Calculated properties

Calculations on Si_Hf in monoclinic HfO₂ in No. 14 (charge +1, spin 1/2, about C1 symmetry) with PBEsol on HSE06 geometries yield a total hafnium spin population of -0.01 electrons, a total oxygen spin population of 1.01 electrons and a total silicon spin population of -0.01 electrons.